Computed values

formula & space group & case & method & calculated band gap E$_g$ [eV] \\
\hline
SrY$_4$Se$_5$ & C2/m & (1 0 0)-oriented surface, 11.8 Å thick film & BEEF-vdW & 0.00 \\
BaIr & P6$_3$/mmc & (10$\bar{1}$0)-oriented surface, 11.3 Å thick film & HSE06 & 0.00 \\
HfS$_6$TiZr & Cm, No. 8 & isolated sheet, 1-layer & HSE12s & 1.56 \\
In$_2$AlP$_2$As & P1 & - & HSE06 & 1.72 \\